{"compound": "CdMg3S3Te", "space_group": "P3m1", "system": "-1% biaxial strain in the (0001) plane", "method": "DFT (r2SCAN)", "ε_⊥ (normal to the (0001) plane) [%]": 0.871}
{"compound": "tetragonal ordered Ba0.5Ca0.5SnO3", "space_group": "#123", "system": "in the unit cell of BaCaTi2O6", "method": "DFT (PBEsol)", "mean nearest-neighbor separation [Å]": 2.107, "average distance from the Sn site to its 6 nearest neighbors [Å]": 1.958}